Computed values

Calculations on a platinum substitutional on palladium in palladium bismuth selenide PdBiSe in P2₁3, No. 198 (1 in 8) with HSE06 yield a density of states within about 0.4 eV of the Fermi energy of 0.335 states/eV per atom. With HSE06, we obtain for the hafnium sulfide Hf₂S in P6₃/mmc, No. 194 a density of states within about 0.2 eV of the Fermi energy of 0.282 states/eV per atom. With PBEsol, we obtain for NaAlSe2 in C2/m (remark: without LO-TO splitting) a highest Γ-point phonon frequency of 428 cm⁻¹. With v2-sregTM, we obtain for intermetallic IrNi₅Cu₂ in Immm, No. 71 a density of states within about 0.4 eV of the Fermi energy of 1.272 states/eV per atom, a spin polarisation in the vicinity of the Fermi level of -21.02 % and a largest atomic spin magnetic moment of 0.324 Bohr magnetons. Calculations on a (101̄0) slab of titanium indium nitride Ti₆In₂N in P3̄m1, No. 164 (10.2 Å film) with HSE12s yield a work function Φ of 4.24 eV. With SevenNet-0 (machine-learned potential), we obtain for CaMgNbN3 in C2 a max. Γ phonon freq. (computed cell) of 759.1 cm⁻¹. With r²SCAN, we obtain for the (100) surface of Mg2SnSiP4 in I-4 (14.5 Å film) a surface formation energy of 1.05 J/m2. With r²SCAN+rVV10, we obtain for Ni substituting for Ru (8-fold site) in Y3NbRu4 in P4/mmm (1 in 16) a density of states within about 0.4 eV of the Fermi energy of 0.446 states/eV per atom. With r²SCAN, we obtain for a bismuth substitutional on germanium in zirconium gold germanide Zr₄AuGe in P4/mcc, No. 124 (1 in 4) an a-axis lattice constant of 6.752 angstrom, a unit cell dimension c of 5.573 angstrom, an average nearest-neighbor distance at the 10-coordinate dopant site of 2.960 angstrom and a lattice volume change on a per-atom basis of 2.491 %. With r²SCAN+rVV10, we obtain for a neutral vacancy on the indium sublattice (site 2 of 5) in In₅Ga₂P₆As in P1, No. 1 (28-atom cell, from the pure elements) a defect formation enthalpy ΔH_f of 4.74 eV. Calculations on the (110) surface of Ti4Ag3 in I4/mmm (4.1 Å film) with r²SCAN+rVV10 yield a surface formation energy of 1.97 J/m2. Calculations on a neutral boron interstitial in r-BN (64-atom cell) with r²SCAN+rVV10 yield a largest host-atom relaxation distance of 0.236 angstrom. Calculations on Ta5Co in Cmmm with PET-OMat-S (machine-learned potential) yield a Hill-averaged shear modulus G_H of 49.62 GPa, a modulus of elasticity (Hill average) of 137.0 GPa, a ν (Hill average) of 0.381, a v_L (polycrystal) of 4.047 km/s, a transverse sound velocity v_t of the polycrystalline aggregate of 1.777 km/s and an elastic Debye temperature θ_D of 232.4 K. Calculations on CdGa2SnO6 in C2/c with HSE06 yield an a-axis lattice constant of 10.80 angstrom, a lattice constant b of 9.214 angstrom, a unit cell dimension c of 6.004 angstrom, a ρ of 5.616 g/cm^3, a mean nearest-neighbour distance of 1.882 angstrom and a lattice angle β of the conventional cell of 112.5 °. With r²SCAN+D3(BJ), we obtain for ordered Zr₀.₅Ti₀.₅Zn₂ in F4̄3m, No. 216 a density of states within about 0.4 eV of the Fermi energy of 0.397 states/eV per atom, a spin polarisation in the vicinity of the Fermi level of 2.49 % and a largest atomic spin magnetic moment of 1.468 Bohr magnetons. Calculations on Rb4K8SbAsBi2 in Imm2 with vdW-DF2 (remark: doubtful: it includes the strain energy of another functional's geometry) yield a mixing enthalpy with respect to P6̄m2 Rb₂K₄SbBi and P6̄m2 Rb₂K₄AsBi of -0.450 meV atom⁻¹. Calculations on a neutral N-on-P antisite (next to 4 Al) in Ga3Al2N2P3 in I-4m2 (50-atom cell) with r²SCAN yield a calculated widest gap in the density of states around E_F of 0.440 eV and a calculated E_gap (HOMO-LUMO) of 0.440 eV. With PBEsol, we obtain for the ordered Li₂S₀.₅Se₀.₅ (101) surface in P4/mmm, No. 123 (10.0 Å film) a mean nearest-neighbour distance of 2.476 angstrom, a film thickness measured between the outermost atomic centers of 8.128 angstrom and a shortest interatomic distance of 2.416 angstrom. Calculations on intermetallic TaIrCo in P6₃/mmc, No. 194 with r²SCAN yield a density of states within about 0.4 eV of the Fermi energy of 0.640 states/eV per atom. With r²SCAN, we obtain for Mg5Sc3 in Cmmm an a-axis lattice constant of 7.328 angstrom, a lattice constant b of 10.06 angstrom and a unit cell dimension c of 4.997 angstrom. With rVV10, we obtain for CdPSe2S in C2/m a mean atomic volume of 24.8 A^3/atom. With PBEsol, we obtain for Mn substituting for Ni in Ca2NiWO6 in P21/c (1 in 4) a substitution energy E_sub of -1.46 eV. With PET-OMAD-S (machine-learned potential), we obtain for intermetallic TaWMo₂ in Immm, No. 71 a mean atomic volume of 15.9 A^3/atom. With rMS-RPBEl, we obtain for a platinum substitutional on nickel (12-fold site) in cerium nickel silicide CeNi₉Si₂ in I4₁/amd, No. 141 (1 in 18) a density of states within about 0.4 eV of the Fermi energy of 1.188 states/eV per atom. Calculations on intermetallic GdAg₂ in I4/mmm, No. 139 with vdW-DF2 yield a density of states within about 0.4 eV of the Fermi energy of 1.691 states/eV per atom, a spin polarisation in the vicinity of the Fermi level of -70.98 % and a largest atomic spin magnetic moment of 6.756 Bohr magnetons. With HSE06, we obtain for a (010) slab of lead tin telluride PbSn₅Te₆ in C2/m, No. 12 (20.1 Å film) a calculated min. direct gap of 0.425 eV. With PBEsol, we obtain for a neutral vacancy on the platinum sublattice (next to 3 Co, 1 Ni and 8 Pt) in intermetallic Co₂Pt₆Ni in Fmmm, No. 69 (27-atom cell, from the pure elements) a defect formation enthalpy ΔH_f of 1.81 eV. With MACE-MPA-0 (machine-learned potential), we obtain for a tin substitutional on yttrium in yttrium indium selenide YInSe₂ in R3̄m, No. 166 (1 in 7) a substitution energy E_sub of 3.82 eV. With PET-OMat-S (machine-learned potential), we obtain for the intermetallic Y₄Ru₃Ni (100) surface in I4/mmm, No. 139 (9.5 Å film) a surface formation energy of 1.36 J/m2. With r²SCAN, we obtain for the YZr₃C₂S₂ (112̄0) surface in P3m1, No. 156 (3.4 Å film) a mean nearest-neighbour distance of 2.273 angstrom, a film thickness measured between the outermost atomic centers of 2.955 angstrom and a shortest interatomic distance of 2.119 angstrom. With PBEsol, we obtain for intermetallic Au₄Ga₃Sn₃ in P3m1, No. 156 an enthalpy of formation of -0.22 eV atom⁻¹. With r²SCAN, we obtain for the intermetallic RhNi₄Cu₄ (001) surface in I4/mmm, No. 139 (5.3 Å film) a work function Φ of 4.74 eV.